According to HSE06, the (010) face of V3Se4 (No. 12) (film thickness 5.0 Å) (remark: not the ground state) has a magnetic moment per atom of 0.33 μB/atom. According to r2SCAN, the (10-11) face of LaMn6Sn4Ge2 (No. 191) (film thickness 4.1 Å) has a magnetic moment per atom of 1.93 μB/atom. At the PBEsol level, the (110) face of Mg3VRh4 (No. 123) (film thickness 8.6 Å) shows a magnetic moment per atom of 0.00 μB/atom. At the PBEsol+SOC level, the (101) face of praseodymium oxytelluride (No. 139) (film thickness 7.6 Å) shows a magnetic moment per atom of 0.78 μB/atom. According to r2SCAN, VCu3O6 (No. 36) has a magnetic moment per atom of 0.20 μB/atom. At the GAM level, Fe3Co2Ni3 (No. 99) shows a magnetic moment per atom of 1.72 μB/atom. At the r2SCAN level, Co3Cu4Ni (No. 6) shows a magnetic moment per atom of 0.74 μB/atom. At the AM05 level, Ni8Cu (No. 139) shows a magnetic moment per atom of 0.51 μB/atom.